Calculated properties

formula, space group, case, functional, remark, formation energy [eV per atom]
In2GaAl2P3Sb2, No. 5, -, SevenNet-0+D3(BJ) (machine-learned potential), -, -0.2
Sc4Zn3Si, No. 166, -, r2SCAN+D3(BJ), doubtful: it includes the strain energy of another functional's geometry, -0.5
Ti8AgAuGa6, No. 139, -, DFT-LDA, doubtful: it includes the strain energy of another functional's geometry, -0.5
Ga5N3As2, No. 5, -, GGA-PBEsol, -, -0.3
CdZn2S3, No. 157, -, GGA-PBEsol, -, -0.8
Ti2RuPtBi2, No. 122, -, r²SCAN, -, -0.5
ZrVTe4, P2/m, -, r2SCAN+D3(BJ), -, -0.7
In5SnAs3Te, No. 1, -, r²SCAN, -, -0.3
SnPtGe, F-43m, -, PET-MAD-S 1.6 (machine-learned potential), -, -0.4
K3NaNb4O12, Im-3m, -, SevenNet-l3i5+D3(BJ) (machine-learned potential), -, -2.5
Cu2GeSe2Te, No. 44, -, GGA-PBEsol, -, -0.2
NiPd3Au3In2, No. 8, -, GGA-PBEsol, -, -0.3
Cu8GaSiGe, No. 44, -, MACE-MPA-0 (machine-learned potential), -, 0.0
Zr2Pd3NiAl2, P3m1, -, MACE-MPA-0 (machine-learned potential), -, -0.8
ordered HfS0.5Se1.5, No. 31, "two-dimensional (2D) nanosheet, 1-layer", rVV10, -, -1.3
HfTi3Ga2, Pmc21, -, r²SCAN, -, -0.4